Simulation summary

[HSE06 hybrid DFT] Au₂CuSn₃(100) surface [C2/m], 6.5 Å thick film (remark: doubtful: it includes the strain energy of another functional's geometry): E_surf = 0.8 J m⁻²